DFT results

NbReSi in Ima2, r2SCAN structure, axes c < a < b by HSE06 hybrid DFT -> ρ₀λ product along a (constant mean free path approximation) 53.4 ×10⁻¹⁶ Ω m², ρ₀λ product along b (constant mean free path approximation) 45.1 ×10⁻¹⁶ Ω m², c-axis ρ₀λ figure of merit in the constant-mean-free-path approximation 67.0 ×10⁻¹⁶ Ω m², resistivity × mean free path (constant MFP, based on direction-averaged conductivity) 53.7 ×10⁻¹⁶ Ω m²
Al2BaSi2 in Cmcm, after r2SCAN structural relaxation, unit cell with a < c < b by LAK -> ρ₀λ product along a (constant mean free path approximation) 53.4 ×10⁻¹⁶ Ω m², ρ₀λ product along b (constant mean free path approximation) 62.3 ×10⁻¹⁶ Ω m², c-axis ρ₀λ figure of merit in the constant-mean-free-path approximation 115 ×10⁻¹⁶ Ω m², resistivity × mean free path (constant MFP, based on direction-averaged conductivity) 69.0 ×10⁻¹⁶ Ω m²
Zr7As4 in C2/m, structure optimized with r2SCAN, axes chosen so that a > c > b by LAK -> resistivity × mean free path (constant MFP, based on direction-averaged conductivity) 29.1 ×10⁻¹⁶ Ω m²
Ni2ZnGe in Fm-3m, r2SCAN structure by HSE06 hybrid DFT -> ρλ at constant λ 7.18 ×10⁻¹⁶ Ω m²